{"compound": "β-ZrF4(100)", "system": "reaction Zr(tfac)* + F* + Htfac(g) → Zr(tfac)2* + HF(g) (tfac = trifluoroacetylacetonate) at a top Zr atom (originally bonded to 6 F), 1.54 nm² cell", "method": "RPBE//r2SCAN+rVV10", "remark": "not checked against measurements; a state may be metastable; crowded by its periodic images", "reaction energy of the ligand's uptake [eV]": 1.28}